{"compound": "monoclinic HfO₂", "system": "Cᵢ", "method": "r²SCAN with HSE06 band edges", "remark": "a lower state may be missing", "lowest stable charge [e]": -2}